At the r²SCAN level, the neutral Te(Cr) defect in a sheet of GeCrTe₃ (supercell of 30 atoms) shows a work function of 4.41 eV. According to PET-OMat-S (machine-learned potential), the neutral Al(Ga) defect in Sc₂AlGaN₄ in P4/mmm, #123 (relative to the pure elements, supercell of 32 atoms) has a defect formation energy of -2.03 eV. According to r2SCAN+D3(BJ), ZnInGaTe₄ in I4̄, #82 (remark: doubtful: it includes the strain energy of another functional's geometry) has an energy of mixing from ZnIn2Te4 and ZnGa2Te4 in the I-4 structure of 2.955 meV/atom. According to optB88-vdW, an atomically thin sheet of 3R-WS₂ (N = 4 layers) (remark: doubtful) has an electron affinity of 4.12 eV.